We ran PET-OMAD-S (machine-learned potential) on Sn3GeTe4 [R3m] and found that its energy of mixing from GeTe and SnTe in the R3m structure is 15.57 meV/atom.